{"formula": "trigonal PaPbCl₆", "sg": "P3̄1c, no. 163", "xc": "r2SCAN+rVV10", "ΔE to next VB (same spin) [eV]": 0.00, "absolute VBM↑–VBM↓ separation [eV]": 2.51}